First-principles data

Within GFN1-xTB (tight binding), alpha-Ga4GeO8 (C2/m, #12) (+2.25% shear strain between [010] and [001]) is found to have an elastic strain energy of 0.925 meV atom⁻¹ and a shear stress component of 1.136 GPa.
Within PET-MAD-S 1.6 (machine-learned potential), AgCdInSb2 (Cmc21, #36) (-1% biaxial strain in the (001) plane) is found to have an elastic strain energy of 1.395 meV atom⁻¹ and a mean in-plane stress σ_∥ (positive = tensile) of -0.848 GPa.